DFT results

Task: estimate the DD-r2SCAN result for Pd_Hf in monoclinic hafnium(IV) oxide (net spin 0 μB at charge -2 and 1 μB at charge -3) (remark: such values missed their lab check).
Answer: vertical emission energy for radiative capture of an electron by the defect in charge state -2 0.48 eV and Franck-Condon photoionization energy for electron release from charge -3 3.24 eV